{"formula": "NaSrAs", "sg": "F-43m", "case": "neutral Li interstitial, 24-atom cell", "xc": "DFT (r2SCAN)", "largest displacement of a host atom [Å]": 2.886}
{"formula": "K2ZrTaO6", "sg": "Fm-3m", "case": "neutral N interstitial, 30-atom cell", "xc": "DFT (r2SCAN)", "largest displacement of a host atom [Å]": 0.466}
{"formula": "ordered In0.2Ga0.2Al0.6Sb", "sg": "Imm2", "case": "neutral Sb_i center, 50-atom cell", "xc": "DFT (r2SCAN)", "largest displacement of a host atom [Å]": 2.038}
{"formula": "HfPTe", "sg": "C2/m", "case": "neutral P_i center, 30-atom cell", "xc": "DFT (r2SCAN)", "largest displacement of a host atom [Å]": 0.156}
{"formula": "WMo2Ru5", "sg": "Fmm2", "case": "neutral B_i center, 32-atom cell", "xc": "DFT (r2SCAN)", "largest displacement of a host atom [Å]": 0.140}
{"formula": "CaIn6Ga", "sg": "P4/mmm", "case": "neutral B_i center, 32-atom cell", "xc": "DFT (r2SCAN)", "largest displacement of a host atom [Å]": 0.204}
{"formula": "CaPt4Ag", "sg": "F-43m", "case": "neutral H interstitial, 24-atom cell", "xc": "DFT (r2SCAN)", "largest displacement of a host atom [Å]": 0.218}
{"formula": "RbIrPoO6", "sg": "P312", "case": "neutral Po_i center, 27-atom cell", "xc": "DFT (r2SCAN)", "largest displacement of a host atom [Å]": 0.395}
{"formula": "LaSc3O6", "sg": "R3", "case": "neutral Cu_i center, 40-atom cell", "xc": "hybrid DFT (HSE06)", "largest displacement of a host atom [Å]": 0.283}
{"formula": "Ni2CuAl3", "sg": "P21/m", "case": "neutral O_i center, 24-atom cell", "xc": "DFT (r2SCAN)", "largest displacement of a host atom [Å]": 0.368}
{"formula": "VCl2I", "sg": "Amm2", "case": "neutral I_i center, 32-atom cell", "xc": "r2SCAN+D3(BJ)", "largest displacement of a host atom [Å]": 2.868}
{"formula": "NaBaNb2O6", "sg": "Cmmm", "case": "neutral O_i center, 30-atom cell", "xc": "DFT (r2SCAN)", "largest displacement of a host atom [Å]": 1.075}
{"formula": "RbYIn2I6", "sg": "R3", "case": "neutral Y interstitial, 30-atom cell", "xc": "DFT (r2SCAN)", "largest displacement of a host atom [Å]": 2.310}
{"formula": "BaCo2Ga9", "sg": "P6/mmm", "case": "neutral Xe interstitial, 24-atom cell", "xc": "DFT (r2SCAN)", "largest displacement of a host atom [Å]": 2.563}
{"formula": "Cs2KTiF6", "sg": "Fm-3m", "case": "neutral V_F center, 30-atom cell", "xc": "DFT (PBEsol)", "largest displacement of a host atom [Å]": 0.058}
{"formula": "Sn3PtS5Te3", "sg": "Cm", "case": "neutral O_i center, 24-atom cell", "xc": "rVV10", "largest displacement of a host atom [Å]": 0.629}
{"formula": "Ta2RuCoSi2", "sg": "R-3m", "case": "neutral Ru_i center, 24-atom cell", "xc": "DFT (r2SCAN)", "largest displacement of a host atom [Å]": 0.379}
{"formula": "Ga8N3P3Sb2", "sg": "Pm", "case": "neutral Li_i center, 32-atom cell", "xc": "DFT (r2SCAN)", "largest displacement of a host atom [Å]": 0.638}
{"formula": "TiAl2", "sg": "Pmmn", "case": "neutral H_i center, 24-atom cell", "xc": "DFT (r2SCAN)", "largest displacement of a host atom [Å]": 0.073}
{"formula": "ordered Sr0.25Ca0.75SnO3", "sg": "Pm", "case": "neutral V_O center (site 8 of 8), 40-atom cell", "xc": "hybrid DFT (HSE06)", "largest displacement of a host atom [Å]": 0.220}
{"formula": "InAuNiSn", "sg": "P3m1", "case": "neutral In_i center, 36-atom cell", "xc": "DFT (r2SCAN)", "largest displacement of a host atom [Å]": 2.561}
{"formula": "ZnNbF6", "sg": "P312", "case": "neutral H_i center, 24-atom cell", "xc": "DFT (r2SCAN)", "largest displacement of a host atom [Å]": 0.733}
{"formula": "Sc4CSe3", "sg": "Cmmm", "case": "neutral Se_i center, 32-atom cell", "xc": "DFT (r2SCAN)", "largest displacement of a host atom [Å]": 0.808}
{"formula": "ordered Sn0.6Si0.4", "sg": "Imma", "case": "neutral V_Si center (site 1 of 2), 30-atom cell", "xc": "DFT (r2SCAN)", "largest displacement of a host atom [Å]": 2.440}
{"formula": "Y3ZnAl2", "sg": "P4/mmm", "case": "neutral O_i center, 24-atom cell", "xc": "DFT (r2SCAN)", "largest displacement of a host atom [Å]": 0.062}
{"formula": "Yb4Bi3", "sg": "I-43d", "case": "neutral C_i center, 28-atom cell", "xc": "DFT (r2SCAN)", "largest displacement of a host atom [Å]": 0.676}
{"formula": "V6RhCu", "sg": "Pm-3", "case": "neutral O_i center, 32-atom cell", "xc": "DFT (r2SCAN)", "largest displacement of a host atom [Å]": 0.153}
{"formula": "MgZn2S3", "sg": "Cmc21", "case": "neutral O interstitial, 48-atom cell", "xc": "DFT (r2SCAN)", "largest displacement of a host atom [Å]": 0.556}
{"formula": "UCu4Al8", "sg": "I4/mmm", "case": "neutral B_i center, 26-atom cell", "xc": "DFT (PBEsol)", "largest displacement of a host atom [Å]": 0.125}
{"formula": "Sr2Ir2CuSi3", "sg": "Amm2", "case": "neutral O_i center, 32-atom cell", "xc": "DFT (r2SCAN)", "largest displacement of a host atom [Å]": 0.259}
{"formula": "L12 CrPd3", "sg": "Pm-3m", "case": "neutral H interstitial, 32-atom cell", "xc": "DFT (r2SCAN)", "largest displacement of a host atom [Å]": 0.080}
{"formula": "Ca2RhPt3Ga4", "sg": "P-4m2", "case": "neutral C_i center, 30-atom cell", "xc": "DFT (r2SCAN)", "largest displacement of a host atom [Å]": 0.364}